DFT results

With PBE+D3(BJ), we obtain for NaHg3O2 (Pmma) a density of states within about 0.4 eV of the Fermi level of 0.388 states/eV per atom.

Calculations on Pt4GeSi3 (Pmc2_1, orthorhombic) with optB88-vdW (remark: doubtful: the average over energy may be far from the value at the Fermi level itself, and can even change the other way) yield a density of states within about 0.4 eV of the Fermi level of 0.258 states/eV per atom.

With SCAN, we obtain for Hf5N5O2 (C2/m, monoclinic) (uniaxially strained by -0.5% along [010]) a density of states within about 0.4 eV of the Fermi level of 0.099 states/eV per atom.

With PBEsol, we obtain for Pd4Au3Ag2In3 (P-3m1, trigonal) a density of states within about 0.4 eV of the Fermi level of 0.333 states/eV per atom.